Calculated properties

At the r2SCAN+rVV10 level, hydroxylated α-Al2O3(1-102), with 4.1 terminal OH and 4.1 bridging OH per nm², after adsorbing 6.6 HF per nm² (1.22 nm² cell) (remark: a rebuilt layer, which a real surface needn't reach; the starting surface has a lower form) shows a mean net atomic charge (Bader) before modification, surface Al that gains 1 added F neighbours of 2.59 e, a mean QTAIM (Bader) atomic charge of surface Al in the modified surface, 1 added F attached of 2.61 e, a pre-modification average Al–O back-bond distance (bonds that remain unbroken) at surface Al sites that bind 1 added F of 1.889 angstrom and an average backbond length to O after the modification for surface Al bound to 1 of the added F (intact backbonds only) of 1.916 angstrom.
According to r2SCAN+rVV10, pristine 4H-SiC(11-20) slab after HCl adsorption at 14.9 per nm² (surface area of 1.07 nm² per cell) (remark: a rebuilt layer, which a real surface needn't reach) has a mean net atomic charge (Bader) before modification, surface C that gains 1 added H neighbours of -2.82 e, a mean QTAIM (Bader) atomic charge of surface C in the modified surface, 1 added H attached of -2.22 e, a pre-modification average C–Si back-bond distance (bonds that remain unbroken) at surface C sites that bind 1 added H of 1.843 angstrom and an average backbond length to Si after the modification for surface C bound to 1 of the added H (intact backbonds only) of 1.869 angstrom.